compound & symmetry & system & method & result \\
\hline
CaVO$_3$(021) & C2/m, No. 12 & outermost layer 2 O, subsurface O & DFT-r2SCAN & vacuum work function 4.0 eV \\
CdS & P6$_3$mc, No. 186 & S self-interstitial ($\mathrm{S_{i}}$), in the growth that favours it most & r2SCAN+rVV10 with HSE06 band edges & formation energy with the Fermi level at midgap 1.51 eV \\
YTiRuSi$_2$(001) & I-4m2, No. 119 & outermost layer half a plane of Y, subsurface Si & DFT-r2SCAN & outward displacement of the outermost Y atoms relative to the slab centre -0.30 angstrom \\
Ge$_2$ON$_2$(110) & Cmc2$_1$, No. 36 & outermost layer GeN, subsurface O, from the bulk band edges & DFT-HSE06 & EA 3.5 eV \\
LaV$_{0.75}$Rh$_{0.25}$O$_3$ & P2$_1$/c, No. 14 & random solid solution & r2SCAN+U & mixing energy per atom (ΔE$_{mix}$) 0.9 meV atom⁻¹; symmetric Margules parameter W 0.023 eV per shared site; mass per unit volume 6.81 g/cm³; volume expansion relative to Vegard's rule 0.0 % \\
monoclinic Ga$_2$O$_3$ & - & S–C complex (SO–CO) & PBE0 & E(2+/0) - E$_{VBM}$ 2.30 eV \\
Ba2YFe3O8 & P4/mmm & (101) surface, ending in O over YFeO, from the bulk band edges & DFT-HSE06 & valence band maximum below the vacuum level 5.0 eV \\
tetragonal WSi$_2$(101) & - & outermost layer Si, subsurface W & DFT-r2SCAN & mean in-plane tensile surface stress 1.4 N/m \\